Simulation summary

| formula | system | method | remark | site-projected s spin magnetisation (PAW sphere) [electrons] | l = 1 projected spin population in the atom's PAW augmentation sphere [electrons] | atomic d spin population ρd within the PAW radius [electrons] |
|---|---|---|---|---|---|---|
| amorphous InGaZnO4 | In atom (neighbours O at 2.05, 2.14, 2.15 and 2.44 Å; H at 1.81 Å; nearest metal Zn at 3.11 Å; 1.81 Å from the defect) at an O vacancy holding one H (charge 0; as H on metal; the missing O was bonded to 2 In and 1 Zn; nearest metals In at 1.9 Å, In at 2.2 Å, Zn at 2.4 Å, Ga at 3.4 Å and Ga at 3.6 Å) | LAK on r2SCAN geometries | a learned potential made the glass; it may ionize in a larger cell; this form is never the stable one in HSE06 | 0.045 | 0.038 | 0.001 |